CoGeLi₂S₄ (#7), Cu substituting for Co, substitution level 1/4
functional: HSE06
calculated largest Eg near the Fermi energy: 1.721 eV
calculated energy of the lowest unoccupied state relative to the highest occupied state: 1.234 eV
total magnetization of the cell: 10 Bohr magnetons
highest spin moment of any atom: 2.584 Bohr magnetons